Simulation summary

1. HfTiO4 (space group P21/m): DFT (PBEsol) cell length a 5.624 angstrom, length of lattice vector b 3.349 angstrom, unit-cell edge length c 7.187 angstrom
2. NbVO5 (space group Cc): DFT (PBEsol) cell length a 12.33 angstrom, length of lattice vector b 4.775 angstrom, unit-cell edge length c 5.491 angstrom
3. SrCaTi2O6 (space group I-42m), Ca-site La (La_Ca), 1 in 4: DFT (PBE) cell length a 5.500 angstrom, unit-cell edge length c 7.894 angstrom, ⟨d⟩ from the doped site to its 8 NNs 2.605 angstrom, volume change per atom 1.103 %
4. Al6PAs4Sb (space group P3m1), As-site S (S_As) (site 3 of 4), 1 in 16: DFT (PBE) cell length a 4.084 angstrom, unit-cell edge length c 19.93 angstrom, ⟨d⟩ from the doped site to its 4 NNs 2.495 angstrom, volume change per atom -0.471 %
5. half-Heusler yttrium platinum antimonide, Y-site vanadium, 25% V: DFT (PBE) cell length a 6.533 angstrom, ⟨d⟩ from the doped site to its 4 NNs 2.674 angstrom, volume change per atom -3.673 %
6. CoPt3Si4 (space group Pm): DFT (PBE) cell length a 5.447 angstrom, length of lattice vector b 3.547 angstrom, unit-cell edge length c 5.964 angstrom
7. GaScAl2O6 (space group Imm2): DFT (r2SCAN) cell length a 5.174 angstrom, length of lattice vector b 7.415 angstrom, unit-cell edge length c 4.861 angstrom
8. Ir2PtNiSi4 (space group Pm): DFT (PBE) cell length a 5.417 angstrom, length of lattice vector b 3.494 angstrom, unit-cell edge length c 6.011 angstrom
9. Pt3Se4Te2 (space group P3m1): PBE+D3(BJ) cell length a 3.876 angstrom, unit-cell edge length c 14.56 angstrom
10. Mg2CdZnTe4 (space group P3m1): DFT (PBEsol) cell length a 4.485 angstrom, unit-cell edge length c 14.80 angstrom
11. IrWO5 (space group Pm): DFT (PBE) cell length a 3.958 angstrom, length of lattice vector b 3.803 angstrom, unit-cell edge length c 6.543 angstrom, mass density 8.068 g/cm^3, average distance from each atom to its closest neighbor 1.907 angstrom, mean interatomic distance between iridium and its 6 nearest neighbouring atoms 1.985 angstrom
12. Sn3N4 (tritin tetranitride) (space group P31c): DFT (PBEsol) cell length a 9.105 angstrom, unit-cell edge length c 6.591 angstrom
13. Mg2Zn3O5 (space group R3m), Ga substituting for Zn (site 3 of 3), 11.1% Ga: DFT (PBEsol) cell length a 3.239 angstrom, unit-cell edge length c 39.53 angstrom, ⟨d⟩ from the doped site to its 4 NNs 1.893 angstrom, volume change per atom 0.823 %
14. SnSi3Ge4 (space group P-43m): DFT (LDA) cell length a 5.640 angstrom
15. Ta2AsP (space group Imm2): DFT (PBE) cell length a 3.379 angstrom, length of lattice vector b 3.420 angstrom, unit-cell edge length c 11.60 angstrom, mass density 11.59 g/cm^3, average distance from each atom to its closest neighbor 2.560 angstrom, minimum nearest-neighbour distance 2.530 angstrom
16. Pd3Cu3In2 (space group Pmm2): DFT (r2SCAN) cell length a 3.828 angstrom, length of lattice vector b 4.000 angstrom, unit-cell edge length c 7.838 angstrom
17. InGaSe2 (space group R3m): PBE+D3(BJ) cell length a 3.894 angstrom, unit-cell edge length c 24.34 angstrom, mass density 5.338 g/cm^3, average distance from each atom to its closest neighbor 2.570 angstrom, mean interlayer spacing ⟨d⟩ 8.115 angstrom
18. AlPO4 (space group I-4), Sn substituting for Al, 1 in 5: DFT (PBEsol) cell length a 5.102 angstrom, unit-cell edge length c 7.473 angstrom, ⟨d⟩ from the doped site to its 4 NNs 2.094 angstrom, volume change per atom 2.766 %
19. Fe4CoNi3 (space group Cmmm): DFT (PBEsol) cell length a 4.971 angstrom, length of lattice vector b 6.962 angstrom, unit-cell edge length c 4.973 angstrom
20. L10 FePd (space group P4/mmm): DFT (PBEsol) cell length a 2.663 angstrom, unit-cell edge length c 3.710 angstrom, mass density 10.24 g/cm^3, average distance from each atom to its closest neighbor 2.643 angstrom, minimum nearest-neighbour distance 2.643 angstrom [expt.: a = 2.73, c = 3.73 Å (L1_0, small primitive tetragonal cell)]
21. CsRb3IrCuC4 (space group P3m1): DFT (PBEsol) cell length a 5.452 angstrom, unit-cell edge length c 10.10 angstrom, mass density 4.429 g/cm^3, average distance from each atom to its closest neighbor 2.167 angstrom, minimum nearest-neighbour distance 1.284 angstrom
22. CeAgZnAs2 (space group P3m1): DFT (PBE) cell length a 4.324 angstrom, unit-cell edge length c 6.917 angstrom, mass density 6.867 g/cm^3, average distance from each atom to its closest neighbor 2.705 angstrom, minimum nearest-neighbour distance 2.626 angstrom
23. Cd8S4Se3Te (space group Pm): DFT (PBE) cell length a 7.477 angstrom, length of lattice vector b 4.323 angstrom, unit-cell edge length c 14.36 angstrom
24. Ga5P4As (space group Imm2), Ga-site Si (Si_Ga) (next to 4 P), 20% Si: DFT (PBE) cell length a 4.143 angstrom, length of lattice vector b 19.30 angstrom, unit-cell edge length c 5.251 angstrom, ⟨d⟩ from the doped site to its 4 NNs 2.293 angstrom, volume change per atom -1.860 %